DFT results

Y$_2$Ti$_2$SiO$_9$ (space group C2/m, No. 12) / r²SCAN / formation enthalpy -3.5 eV/atom
TaRuPt$_2$ (space group I4/mmm, No. 139) / r²SCAN / formation enthalpy -0.6 eV/atom